DFT results

Compound	Case	Functional	Remark	Result
a free-standing (112) film of 6 cation layers cut from tetragonal (P42/nmc) HfO2	indexed on a 3.6 × 3.6 × 5.2 Å cell, bare, held to its symmetry	r²SCAN+rVV10	not checked against measurements; keeps its phase only while its symmetry is held; the k-mesh can miss a band edge	E$_{vac}$ − E$_{VBM}$ averaged over both surfaces 5.51 eV; electron affinity averaged over both surfaces 1.47 eV; calculated VBM–CBM gap (counting any surface states) 4.04 eV
a free-standing (100) film of 12 cation layers cut from tetragonal (P42/nmc) ZrO2	indexed on a 3.6 × 3.6 × 5.2 Å cell, bare	one-shot HSE06 on r²SCAN+rVV10 orbitals and geometries	this method missed its lab check; the k-mesh can miss a band edge	ionization energy (IE) from the bulk VBM to the mean vacuum level of the two faces 6.92 eV
unsupported 4-cation-layer (010) slab cleaved from ferroelectric o-Hf$_{0.5}$Zr$_{0.5}$O$_2$ (Pca21)	polar axis c, Hf and Zr in alternate planes, in-plane lattice relaxed, with areas as cut, bare	r²SCAN+rVV10	not checked against measurements; the k-mesh can miss a band edge	E$_{vac}$ − E$_{VBM}$ averaged over both surfaces 7.49 eV; electron affinity averaged over both surfaces 3.38 eV; calculated VBM–CBM gap (counting any surface states) 4.12 eV